{"compound": "InGaAsP", "space_group": "R3m, No. 160", "method": "r²SCAN", "cell volume per atom [Å3/atom]": 24.2}
{"compound": "K4Mo14N21", "space_group": "R3, No. 146", "method": "r²SCAN", "cell volume per atom [Å3/atom]": 12.8}